First-principles data

| Compound | Space group | Functional | Result |
|---|---|---|---|
| BiCuS₂ | R3̄m | r2SCAN + SOC | hole-band spin splitting 0.00 meV; VB spin-splitting coefficient α 0.00 eV Å; conduction-band spin splitting 0.00 meV; conduction-band spin-splitting coefficient α 0.00 eV Å |
| Hg(ClO4)2·6H2O | P-3m1 | HSE06 | computed minimum direct energy gap 5.64 eV; computed energy gap including spin-orbit interaction 5.54 eV; computed E_g^dir (with SOC) 5.54 eV |
| Ag6ZnIn2 | P42/mnm | r2SCAN | (ρλ)_max (worst transport axis) 10.7 ×10⁻¹⁶ Ω m² |
| C₁₀H₄Cl₂N₂S | P1̄ | r2SCAN+rVV10 | nearest-neighbour C–H distance 1.08 Å; nearest-neighbour C–N distance 1.29 Å; C–C nearest-neighbor distance 1.37 Å; nearest-neighbour N–S distance 1.63 Å; nearest-neighbour C–Cl distance 1.71 Å |
| La₄Au₃Zn | Pmm2 | r2SCAN | magnetic polarization J 0.016 T; P(E_F) 14 % |
| Ra₅AmO₆ | C2/m | r2SCAN | nearest-neighbour Am–O distance 2.52 Å; nearest-neighbour Ra–O distance 2.74 Å |
| AgHg₂I₅ | P1 | r2SCAN+rVV10 | V_zz at the Ag nucleus 9.09 ×10²¹ V/m²; η_Q(Ag) 0.36 |
| PdPt₂As | Cmcm | r2SCAN | ⟨q_Bader⟩(Pd) 0.05 e; ⟨q_Bader⟩(Pt) -0.26 e; ⟨q_Bader⟩(As) 0.46 e |
| Au2InTe | P4/mmm | r2SCAN | DOS at the Fermi level (SOC included) 0.38 per eV per atom |
| InBS2 | R-3m | r2SCAN | energy above the convex hull 160 meV atom⁻¹; energy of cohesion 4.09 eV/atom; mass per unit volume 3.77 g cm⁻³ |
| Zr₃Au₄Ge₂ | P6̄2m | r2SCAN | unscreened free-carrier plasma energy ħω_p 2.35 eV; lowest principal unscreened plasma frequency 2.17 eV; lowest plasmon frequency 13.38 eV; solar absorptance α_s (opaque) 49 %; T_vis of a 10 nm film 18 %; spectral extent of optical hyperbolicity 0.00 eV |
| Mg2Pd4GaSn | R-3m | r2SCAN | (ρλ)_max (worst transport axis) 15.8 ×10⁻¹⁶ Ω m² |